DFT results

According to r2SCAN, ZnCuIrCa (R3m, no. 160) has a formation energy per atom of -0.26 eV atom⁻¹.
According to HSEsol, CdMgO₂ (Pmmn, no. 59) (at the lattice parameters of MgZnO₂) has a calculated minimum vertical band gap of 4.128 eV.
According to PET-OMAD-S+D3(BJ) (machine-learned potential), W₄Zn₃CaO₁₆ (P2, no. 3) has a bulk modulus B_0 of 146 GPa.
According to HSE06, Cu₄CaP₂ (R3̄m, no. 166) (+1% biaxial strain parallel to (0001), zero out-of-plane strain) (remark: without LO-TO splitting) has a top zone-centre optical mode of 287 cm-1.
According to r2SCAN, AlZn₃ (Cmmm, no. 65) has a V/N of 14.9 Å3/atom.
According to PET-MAD-S 1.6+D3(BJ) (machine-learned potential), La3YTeSe3At4 (Cm) has a V/N of 38.4 Å3/atom.
At the PET-OMat-S (machine-learned potential) level, In4GaSb5 (I-4) shows a softest optical mode frequency at q = 0 (negative if unstable) of 45.19 cm-1, an average κ_L at 300 K of 7.878 W m-1 K-1, a basal-plane (⊥ c) lattice thermal conductivity at T = 300 K of 7.953 W m-1 K-1, a lattice thermal conductivity κ_L along c at 300 K of 7.728 W m-1 K-1 and an isotopically pure lattice thermal conductivity κ_pure at 300 K, averaged over x, y and z of 7.905 W m-1 K-1.
At the PBEsol level, Cu₂PtNb (P4/mmm, no. 123) (remark: without LO-TO splitting) shows a top zone-centre optical mode of 214 cm-1.